Calculated properties

With r2SCAN meta-GGA, we obtain for hexagonal Pd21Rh3Y8 (space group P-6m2) a shear modulus of 54 GPa and a Young's modulus E of 145 GPa.
Calculations on rhombohedral magnesium tin nitride (MgSnN2) (space group R-3m) with r2SCAN+rVV10 yield a shear modulus of 134 GPa and a Young's modulus E of 323 GPa.
With r2SCAN meta-GGA, we obtain for orthorhombic zirconium monogermanide (ZrGe) (space group Pnma) a shear modulus of 75 GPa and a Young's modulus E of 190 GPa.
Calculations on Sc2Zr2GeS8 (space group C2/m) with r2SCAN meta-GGA yield a shear modulus of 31 GPa and a Young's modulus E of 74 GPa.
With r2SCAN meta-GGA, we obtain for Sc4ZrC4 (space group I4/m) a shear modulus of 77 GPa and a Young's modulus E of 192 GPa.
With r2SCAN meta-GGA, we obtain for rhombohedral lanthanum indium oxide (LaInO3) (space group R3c) a shear modulus of 55 GPa and a Young's modulus E of 145 GPa.
Calculations on monoclinic C9Ta10 (space group C2/m) with r2SCAN meta-GGA yield a shear modulus of 204 GPa and a Young's modulus E of 503 GPa. As measured, TaC0.90 (alloy, B1, Fm-3m) has a Young's modulus of 477 GPa (polycrystal, 298 K, acoustic measurements).
With r2SCAN meta-GGA, we obtain for trigonal Li7PZn (space group P3m1) a shear modulus of 24 GPa and a Young's modulus E of 57 GPa.
Calculations on orthorhombic Mn2N3Si (space group Cmc2_1) with r2SCAN meta-GGA yield a shear modulus of 64 GPa and a Young's modulus E of 169 GPa.
Calculations on triclinic CaSi2Te6Y (space group P-1) with r2SCAN+rVV10 yield a shear modulus of 16 GPa and a Young's modulus E of 41 GPa.
With r2SCAN meta-GGA, we obtain for tetragonal GeMnZr (space group I4/mmm) a shear modulus of 68 GPa and a Young's modulus E of 169 GPa.
Calculations on CrB4 (space group Pnnm) with r2SCAN meta-GGA yield a shear modulus of 281 GPa and a Young's modulus E of 632 GPa.